First-principles data

DFT-PBEsol run on Ni1 Pd1 Pt5 Si2 (space group I4̄m2), +1% (001) biaxial strain finished: volume = 15.6 Å³/atom
DFT-r2SCAN run on Ga1 Hf1 Nb1 Ti1 (space group P4mm) finished: volume = 17.9 Å³/atom
DFT-r2SCAN run on Au1 Mg1 Zr1 (space group P4/nmm) finished: volume = 20.1 Å³/atom
PET-MAD-S 1.6+D3(BJ) (machine-learned potential) run on Ag2 Cl6 Zr1 (space group R3̄) finished: volume = 24.4 Å³/atom
r2SCAN+rVV10 run on Hf2 Se5 Te1 Zr1 (space group P3m1) finished: volume = 26.2 Å³/atom
DFT-r2SCAN run on Co1 Fe1 Mn1 Ni5 (space group Amm2) finished: volume = 11.0 Å³/atom
DFT-r2SCAN run on Cd1 Hg3 Se2 Te2 (space group Cmm2) finished: volume = 32.4 Å³/atom
DFT-PBEsol run on La2NiSb (space group Pnma), -1% uniaxial strain along [001] finished: volume = 26.4 Å³/atom